{"formula": "RbAlMoI₇", "sg": "Cmc2₁", "case": "transition: Néel", "xc": "r²SCAN+rVV10 fit to orders", "Néel temperature in the mean-field approximation from a fit to the energies of magnetic configurations [K]": 843, "θCW (fit to energies of magnetic configurations) [K]": -940, "width of the magnon spectrum from mapping the energies of magnetic orders onto a spin model [meV]": 182, "magnon velocity from energy mapping [km s⁻¹]": 91.8}
{"formula": "Ba₃MnSe₅", "sg": "P6₃/m", "case": "transition: Néel", "xc": "r²SCAN+rVV10 fit to orders, mean field", "Néel temperature in the mean-field approximation from a fit to the energies of magnetic configurations [K]": 222}
{"formula": "LuCoI4F", "sg": "P-42c", "case": "transition: Néel", "xc": "r²SCAN+U fit to orders, mean field", "Néel temperature in the mean-field approximation from a fit to the energies of magnetic configurations [K]": 2}
{"formula": "RbNiO₂", "sg": "Pna2₁", "case": "transition: Néel", "xc": "r²SCAN+U fit to orders", "Néel temperature in the mean-field approximation from a fit to the energies of magnetic configurations [K]": 998, "θCW (fit to energies of magnetic configurations) [K]": -1038, "width of the magnon spectrum from mapping the energies of magnetic orders onto a spin model [meV]": 175, "magnon velocity from energy mapping [km s⁻¹]": 53.5}
{"formula": "TiVBr₂Cl₂", "sg": "P2/c", "case": "transition: Néel", "xc": "r²SCAN+U+rVV10 fit to orders, mean field", "Néel temperature in the mean-field approximation from a fit to the energies of magnetic configurations [K]": 545}
{"formula": "CaMnO3", "sg": "R-3c", "case": "transition: Néel", "xc": "r²SCAN+U fit to orders", "Néel temperature in the mean-field approximation from a fit to the energies of magnetic configurations [K]": 111, "θCW (fit to energies of magnetic configurations) [K]": -158, "width of the magnon spectrum from mapping the energies of magnetic orders onto a spin model [meV]": 22, "magnon velocity from energy mapping [km s⁻¹]": 7.2}
{"formula": "Cs10Fe2O3Se5", "sg": "P-3m1", "case": "transition: Néel", "xc": "r²SCAN+rVV10 fit to orders, mean field", "Néel temperature in the mean-field approximation from a fit to the energies of magnetic configurations [K]": 1830}
{"formula": "Sr₂La₂Ni₂O₇", "sg": "C2/m", "case": "transition: Néel", "xc": "r²SCAN+U fit to orders, mean field", "Néel temperature in the mean-field approximation from a fit to the energies of magnetic configurations [K]": 443}
{"formula": "Rb₂NiMnCl₆", "sg": "P4/mmm", "xc": "r²SCAN+U+rVV10 fit to orders, mean field", "Néel temperature in the mean-field approximation from a fit to the energies of magnetic configurations [K]": 345}
{"formula": "Ba2Fe4Cr2O11", "sg": "R3", "case": "transition: Néel", "xc": "r²SCAN+U fit to orders", "Néel temperature in the mean-field approximation from a fit to the energies of magnetic configurations [K]": 1244, "θCW (fit to energies of magnetic configurations) [K]": -1110, "width of the magnon spectrum from mapping the energies of magnetic orders onto a spin model [meV]": 148, "magnon velocity from energy mapping [km s⁻¹]": 29.8}
{"formula": "LiFeF4", "sg": "P-421m", "case": "transition: Néel", "xc": "r²SCAN+U fit to orders", "Néel temperature in the mean-field approximation from a fit to the energies of magnetic configurations [K]": 206, "θCW (fit to energies of magnetic configurations) [K]": -217, "width of the magnon spectrum from mapping the energies of magnetic orders onto a spin model [meV]": 22, "magnon velocity from energy mapping [km s⁻¹]": 7.3}
{"formula": "FeCrO(PO₄)", "sg": "C2/c", "case": "transition: Néel", "xc": "r²SCAN+U fit to orders", "Néel temperature in the mean-field approximation from a fit to the energies of magnetic configurations [K]": 148, "θCW (fit to energies of magnetic configurations) [K]": 11, "width of the magnon spectrum from mapping the energies of magnetic orders onto a spin model [meV]": 32, "magnon velocity from energy mapping [km s⁻¹]": 4.0}
{"formula": "RbCoF₄", "sg": "Cmcm", "case": "transition: Néel", "xc": "r²SCAN+U fit to orders, mean field", "Néel temperature in the mean-field approximation from a fit to the energies of magnetic configurations [K]": 476}
{"formula": "Mn₂SnS₄", "sg": "Cmmm", "case": "transition: Néel", "xc": "r²SCAN fit to orders, mean field", "Néel temperature in the mean-field approximation from a fit to the energies of magnetic configurations [K]": 304}
{"formula": "VF4", "sg": "Cmme", "xc": "r²SCAN+U+rVV10 fit to orders, mean field", "Néel temperature in the mean-field approximation from a fit to the energies of magnetic configurations [K]": 89}
{"formula": "CrVCl₄", "sg": "C2/c", "case": "transition: Néel", "xc": "r²SCAN+U+rVV10 fit to orders, mean field", "Néel temperature in the mean-field approximation from a fit to the energies of magnetic configurations [K]": 451}
{"formula": "Ni₂SeBr₂", "sg": "P3̄m1", "case": "transition: Néel", "xc": "r²SCAN+rVV10 fit to orders, mean field", "Néel temperature in the mean-field approximation from a fit to the energies of magnetic configurations [K]": 865}
{"formula": "vanadium monoxide", "sg": "Cmcm", "case": "transition: Néel", "xc": "r²SCAN fit to orders, mean field", "Néel temperature in the mean-field approximation from a fit to the energies of magnetic configurations [K]": 2018}
{"formula": "sodium manganese(II) phosphate", "sg": "R3̄", "case": "transition: Néel", "xc": "r²SCAN+U fit to orders, mean field", "Néel temperature in the mean-field approximation from a fit to the energies of magnetic configurations [K]": 316}
{"formula": "Mn₂SeS", "sg": "P6̄m2", "case": "transition: Néel", "xc": "r²SCAN+rVV10 fit to orders", "Néel temperature in the mean-field approximation from a fit to the energies of magnetic configurations [K]": 726, "θCW (fit to energies of magnetic configurations) [K]": -1107, "width of the magnon spectrum from mapping the energies of magnetic orders onto a spin model [meV]": 82, "magnon velocity from energy mapping [km s⁻¹]": 37.8}
{"formula": "Gd₂HgSe₄", "sg": "I4̄2d", "case": "transition: Néel", "xc": "r²SCAN fit to orders, mean field", "Néel temperature in the mean-field approximation from a fit to the energies of magnetic configurations [K]": 5}
{"formula": "α-iron sesquioxide", "sg": "R3̄c", "case": "transition: Néel", "lab value": "Curie-Weiss temperature -2940 K (hematite)", "xc": "r²SCAN+U+rVV10 fit to orders", "Néel temperature in the mean-field approximation from a fit to the energies of magnetic configurations [K]": 1043, "θCW (fit to energies of magnetic configurations) [K]": -1070, "width of the magnon spectrum from mapping the energies of magnetic orders onto a spin model [meV]": 112, "magnon velocity from energy mapping [km s⁻¹]": 33.9}
{"formula": "iron orthoniobate", "sg": "P2₁2₁2", "case": "transition: Néel", "xc": "r²SCAN+rVV10 fit to orders, mean field", "Néel temperature in the mean-field approximation from a fit to the energies of magnetic configurations [K]": 775}
{"formula": "Mn4TlP3", "sg": "P4/mmm", "case": "transition: Néel", "xc": "r²SCAN fit to orders, mean field", "Néel temperature in the mean-field approximation from a fit to the energies of magnetic configurations [K]": 1113}
{"formula": "Na₂RuSbO₆", "sg": "R3̄", "case": "transition: Néel", "xc": "r²SCAN fit to orders", "Néel temperature in the mean-field approximation from a fit to the energies of magnetic configurations [K]": 1076, "θCW (fit to energies of magnetic configurations) [K]": -1076, "width of the magnon spectrum from mapping the energies of magnetic orders onto a spin model [meV]": 202, "magnon velocity from energy mapping [km s⁻¹]": 69.8}
{"formula": "KMnO2", "sg": "Pmmn", "case": "transition: Néel", "xc": "r²SCAN+U+rVV10 fit to orders, mean field", "Néel temperature in the mean-field approximation from a fit to the energies of magnetic configurations [K]": 198}
{"formula": "Rb2NiPdF6", "sg": "I4/mmm", "case": "transition: Néel", "xc": "r²SCAN+U fit to orders, mean field", "Néel temperature in the mean-field approximation from a fit to the energies of magnetic configurations [K]": 68}
{"formula": "KPbFe₂O₃F₃", "sg": "Pc", "case": "transition: Néel", "xc": "r²SCAN+U fit to orders, mean field", "Néel temperature in the mean-field approximation from a fit to the energies of magnetic configurations [K]": 1074}
{"formula": "Mg4Ni3O8", "sg": "I4/mmm", "case": "transition: Néel", "xc": "r²SCAN+U fit to orders, mean field", "Néel temperature in the mean-field approximation from a fit to the energies of magnetic configurations [K]": 457}
{"formula": "LiCrS", "sg": "F4̄3m", "case": "transition: Néel", "xc": "r²SCAN fit to orders", "Néel temperature in the mean-field approximation from a fit to the energies of magnetic configurations [K]": 571, "θCW (fit to energies of magnetic configurations) [K]": -1783, "width of the magnon spectrum from mapping the energies of magnetic orders onto a spin model [meV]": 85}
{"formula": "Ba2BiFeO6", "sg": "Fm-3m", "case": "transition: Néel", "xc": "r²SCAN+U fit to orders, mean field", "Néel temperature in the mean-field approximation from a fit to the energies of magnetic configurations [K]": 296}
{"formula": "rhodochrosite (manganese(II) carbonate)", "sg": "R3̄c", "case": "transition: Néel", "xc": "r²SCAN+U fit to orders, mean field", "Néel temperature in the mean-field approximation from a fit to the energies of magnetic configurations [K]": 37}